Calculated properties

formula & symmetry & case & method & remark & result \\
\hline
α-quartz SiO2 & No. 154 & As_{Si}-V_{O}, net spin 0 μB at charge +1 and 1 μB at charge 0, in a metastable form at charge +1 & HSE06 hybrid DFT & such barriers missed their lab check, and real ones can be far lower & ΔEb for e⁻ capture (Marcus), initial charge state +1 0.25 eV; classical barrier for hole capture at charge state 0 (configuration-coordinate diagram) 1.97 eV; ΔEb for h⁺ capture (Marcus), initial charge state 0 0.89 eV \\
4H-SiC & P63mc & O on C's site, on the hexagonal site of C, net spin 0 μB at charge +2 and 1 μB at charge +1 & HISS & other motions may carry the capture; the carrier moves to other atoms on the way, and a lower barrier may exist; such barriers missed their lab check, and real ones can be far lower & ΔEb for e⁻ capture (Marcus), initial charge state +2 0.09 eV \\
Si & - & point defect Pd_{Si}, net spin 0 μB at charge 0 and 1 μB at charge -1 & HSE06 hybrid DFT & the spin is unsure; other motions may carry the capture; the carrier changes its orbital on the way; such barriers missed their lab check, and real ones can be far lower & ΔEb for h⁺ capture (Marcus), initial charge state -1 0.90 eV \\
m-HfO2 & - & point defect B_{i}, net spin 0 μB at charge +1 and 1 μB at charge 0 & r2SCAN meta-GGA & one charge is never the lowest (negative U); the host also self-traps holes; from an extrapolated curve; such barriers missed their lab check, and real ones can be far lower & ΔEb for h⁺ capture (Marcus), initial charge state 0 1.89 eV \\
GaN & - & Sn_{Ga}-V_{Ga}, net spin 2 μB at charge 0 and 1 μB at charge -1 & r2SCAN meta-GGA & the carrier moves to other atoms on the way, and a lower barrier may exist; such barriers missed their lab check, and real ones can be far lower & ΔEb for e⁻ capture (Marcus), initial charge state 0 0.57 eV \\
beta-Si3N4 & - & point defect Au_{Si}, net spin 0 μB at charge -1 and 1 μB at charge -2, in a metastable form at charge -1 & r2SCAN meta-GGA & a lower electronic state was found; such barriers missed their lab check, and real ones can be far lower & ΔEb for h⁺ capture (Marcus), initial charge state -2 0.49 eV \\